DFT results

At the v2-sregTM level, the (110) surface of Zr2Ag3 (I4/mmm) (4.7 Å film) shows a near-Fermi-level density of states (DOS, window half-width ≈ 0.2 eV) of 0.867 states/eV per atom. According to WC, the (100) surface of tetragonal LaAg2Al2 (I4/mmm, no. 139) (9.0 Å film) has a near-Fermi-level density of states (DOS, window half-width ≈ 0.2 eV) of 0.738 states/eV per atom. At the r2SCAN+SOC level, hexagonal La6In2Al (P-62m, no. 189) shows a near-Fermi-level density of states (DOS, window half-width ≈ 0.2 eV) of 1.245 states/eV per atom. At the GGA-PBEsol level, the (100) surface of triclinic Nb4Ru5Ir (P-1, no. 2) (8.9 Å film) shows a near-Fermi-level density of states (DOS, window half-width ≈ 0.2 eV) of 0.748 states/eV per atom. At the LDA+SOC level, the (001) surface of orthorhombic Np (Pnma, no. 62) (8.3 Å film) shows a near-Fermi-level density of states (DOS, window half-width ≈ 0.2 eV) of 3.201 states/eV per atom. At the HSE level, tetragonal Sc5ZrRh4 (P4/mmm, no. 123) shows a near-Fermi-level density of states (DOS, window half-width ≈ 0.2 eV) of 0.446 states/eV per atom. According to r²SCAN, NiAuSn4 (P4/mmm) has a near-Fermi-level density of states (DOS, window half-width ≈ 0.2 eV) of 0.399 states/eV per atom. According to GGA-PBEsol, the (010) surface of Sc2CoSiGe (C2/m) (3.9 Å film) has a near-Fermi-level density of states (DOS, window half-width ≈ 0.2 eV) of 0.977 states/eV per atom.